Computed values

Task: estimate the r2SCAN result for Ca2CoFe2N3 (space group #9).
Answer: calculated min. direct gap 0.13 eV

Q: What does r²SCAN+U+rVV10 give for Cu4O3 (space group #141)?
A: The net spin moment is 0.0 μB per atom.

Q: What does r2SCAN give for ordered Cs0.8Rb0.2Au (space group #87)?
A: The heat of formation is -0.3 eV per atom.

Task: estimate the r2SCAN result for Sr5CaRu3H18 (space group #119).
Answer: bulk modulus 54 GPa

Task: estimate the r²SCANh result for Ba3Sm4O9 (space group #146) (remark: 4f levels left out).
Answer: calculated min. direct gap 4.80 eV

Task: estimate the PBEsol+DMFT at 600 K with a fixed double counting, paramagnetic result for CoNi6Ga (space group #166) (double counting: fixed, bands: pbesol, kelvin: 600).
Answer: energy gap from paramagnetic DMFT 0.0 eV, DMFT mass renormalization 2.00, coefficient of the T-linear electronic heat capacity per formula unit in DMFT 72.0 mJ/(mol K²), DMFT long-time local moment along one axis in the paramagnetic state, maximum over sites 1.02 μB and maximum DMFT instantaneous local moment √⟨m_z²⟩ 1.70 μB

Task: estimate the r2SCAN result for the (201) surface of W2CoB2 (space group P4/mbm) (no spin).
Answer: surface energy per unit area 3.0 J m⁻²

Task: estimate the r2SCAN result for the (1 0 1) face of ordered TiGe0.5Si1.5 (space group #20).
Answer: electron work function 4.3 eV

Q: What does r2SCAN give for the (1 0 0) face of CsK4BaMg8Ga8(NO)F48·2H2O (space group #1)?
A: The surface energy per unit area is 0.7 J m⁻².

Q: What does r²SCAN+rVV10 give for HfTi2O6 (space group Pbcn)?
A: The mean atomic volume is 10 Å^3/atom.

Task: estimate the r2SCAN result for Al2WN4 (space group #91).
Answer: density 6.79 g/cc, signed distance to the hull of all other phases (positive above) 190 meV/atom and E_coh per atom 5.84 eV per atom

Q: What does r2SCAN give for Ti2CuSn (space group #140) (remark: the magnetic order is undecided)?
A: The largest local moment is 0.76 μB, the magnetisation μ0M is 0.00 T, the magnitude of the spin polarisation P at the Fermi energy is 0.00 % and the energy gain of the FM state over the most stable alternative spin configuration is -3 meV per magnetic atom.